First-principles data

With MS0, we obtain for an Au8 Sb1(100) slab [#139] (8.9 Å film) (remark: doubtful: it includes the strain energy of another functional's geometry) a γ$_{surf}$ of 0.84 J/m2. With HISS, we obtain for the (001) surface of NiPS [P21/c] (10.9 Å film) (remark: doubtful: it includes the strain energy of another functional's geometry) a γ$_{surf}$ of 0.16 J/m2. Calculations on a Bi1 In1 Mg1(110) slab [#216] (5.0 Å film) with r2SCAN yield a γ$_{surf}$ of 0.46 J/m2. Calculations on a Fe1 Ga2 Y8(110) slab [#12] (14.3 Å film) with r2SCAN+rVV10 yield a γ$_{surf}$ of 1.17 J/m2. With SevenNet-l3i5 (machine-learned potential), we obtain for an Al2 Au1 Ti3(010) slab [#65] (17.6 Å film) a γ$_{surf}$ of 1.43 J/m2. With PBEsol, we obtain for a Ba1 Co2 Si2(101) slab [#139] (11.1 Å film) a γ$_{surf}$ of 1.55 J/m2. With HSE06, we obtain for the (010) surface of Hf3Pd2NiGaAl2 [Amm2] (6.1 Å film) (remark: doubtful: it includes the strain energy of another functional's geometry) a γ$_{surf}$ of 2.15 J/m2. Calculations on the (010) surface of TiMo3 [Immm] (8.8 Å film) with PET-OMAD-S (machine-learned potential) yield a γ$_{surf}$ of 2.75 J/m2. With PBEsol, we obtain for an Al4 Nb1 Ni2 Ta1(010) slab [#8] (9.4 Å film) a γ$_{surf}$ of 2.01 J/m2. Calculations on a Hf4 Mo1 Pd1(110) slab [#123] (11.7 Å film) with MACE-MPA-0 (machine-learned potential) yield a γ$_{surf}$ of 1.72 J/m2. Calculations on the (010) surface of MgHgS2 [Pmc21] (7.0 Å film) with HSE06 yield a γ$_{surf}$ of 0.20 J/m2. With r2SCAN+D3(BJ), we obtain for the (100) surface of MgCuZn2Se4 [I-42m] (11.2 Å film) (remark: doubtful: it includes the strain energy of another functional's geometry) a γ$_{surf}$ of 0.72 J/m2. Calculations on an Al4 As4 Ga1 P1(010) slab [#8] (6.0 Å film) with r2SCAN yield a γ$_{surf}$ of 0.92 J/m2. Calculations on the (100) surface of Cd5S2Se3 [Imm2] (6.3 Å film) with HSE06 yield a γ$_{surf}$ of 0.37 J/m2. Calculations on a Cu5 In1(10$\bar{1}$0) slab [#189] (15.9 Å film) with MACE-MPA-0 (machine-learned potential) yield a γ$_{surf}$ of 1.38 J/m2. Calculations on an Au1 In2 Yb1(001) slab [#63] (15.0 Å film) with r2SCAN (remark: doubtful: it includes the strain energy of another functional's geometry) yield a γ$_{surf}$ of 1.03 J/m2. Calculations on the (110) surface of NiMoO4 [Cmcm] (9.4 Å film) with PBEsol yield a γ$_{surf}$ of 2.13 J/m2. Calculations on the (110) surface of CaNi2In2 [C2/m] (11.1 Å film) with rev-vdW-DF2 (remark: doubtful: it includes the strain energy of another functional's geometry) yield a γ$_{surf}$ of 1.10 J/m2. Calculations on a Mn1 Ni3(0001) slab [#166] (10.1 Å film) with r2SCAN yield a γ$_{surf}$ of 2.13 J/m2. With r2SCAN, we obtain for a Cl2 Fr1 I1(11$\bar{2}$0) slab [#166] (9.5 Å film) a γ$_{surf}$ of 0.10 J/m2. Calculations on a C2 Nb4 P1 Sn1(11$\bar{2}$0) slab [#187] (8.1 Å film) with HSE06 (remark: doubtful: it includes the strain energy of another functional's geometry) yield a γ$_{surf}$ of 2.46 J/m2. With r2SCAN, we obtain for a perovskite NaOsO$_3$(001) slab (10.6 Å film) a γ$_{surf}$ of 1.31 J/m2. With PET-MAD-S 1.6 (machine-learned potential), we obtain for a N4 Nb1 Ta2 Zr1(110) slab [#99] (4.4 Å film) a γ$_{surf}$ of 1.11 J/m2. Calculations on the (11-20) surface of Mo2CoNi2Si4 [P-3m1] (7.5 Å film) with HSE06 (remark: doubtful: it includes the strain energy of another functional's geometry) yield a γ$_{surf}$ of 1.98 J/m2. Calculations on an Au1 La2 Rh2(100) slab [#127] (3.7 Å film) with N12 (remark: doubtful: it includes the strain energy of another functional's geometry) yield a γ$_{surf}$ of 1.09 J/m2. With LDA, we obtain for the (010) surface of SnGe4C [Cm] (7.6 Å film) (remark: doubtful: it includes the strain energy of another functional's geometry) a γ$_{surf}$ of 0.95 J/m2. With HSE06, we obtain for an In4 Sb1 Se3(100) slab [#139] (14.7 Å film) (remark: doubtful: it includes the strain energy of another functional's geometry) a γ$_{surf}$ of 0.25 J/m2. With PBEsol, we obtain for a Hf4 Rh5 Sc1(110) slab [#123] (6.9 Å film) a γ$_{surf}$ of 1.72 J/m2. With AM05, we obtain for the (11-20) surface of Ti2VC [P63/mmc] (7.3 Å film) (remark: doubtful: it includes the strain energy of another functional's geometry) a γ$_{surf}$ of 2.38 J/m2. Calculations on the (010) surface of BaCuSn [C2/m] (4.4 Å film) with HSE06 (remark: doubtful: it includes the strain energy of another functional's geometry) yield a γ$_{surf}$ of 0.74 J/m2. Calculations on a Pd3 Ti2(010) slab [#63] (4.7 Å film) with MEAM (force field) yield a γ$_{surf}$ of 1.87 J/m2. With LDA, we obtain for a Ni5 Ru4 V4(100) slab [#87] (9.2 Å film) (remark: doubtful: it includes the strain energy of another functional's geometry) a γ$_{surf}$ of 3.49 J/m2.